Computed values

Formula	System	Method	Remark	Total barium spin population [electrons]	Total hafnium spin population [electrons]	Total oxygen spin population [electrons]
monoclinic HfO$_{2}$	substitutional Ba on the Hf site, spin-1/2 center with charge -1 and roughly C1 symmetry	PBEsol on HSE06 geometries	this charge is never the stable one	0.03	-0.01	0.98